Simulation summary

| Formula | Space group | System | Method | Energy of substitution [eV] |
|---|---|---|---|---|
| trigonal niobium hemicarbide | P-3m1, no. 164 | Fe dopant on a Nb site, substituted fraction x = 1/18 | SevenNet-l3i5 (machine-learned potential) | 1.6 |